DFT results

Nb1 Ru1 V1 [#107] by PET-MAD-S 1.6 (machine-learned potential) -> ΔH$_{f}$ -0.28 eV atom⁻¹
Ag1 Nb3 O8 [#15] by r²SCAN -> static relative permittivity 29.0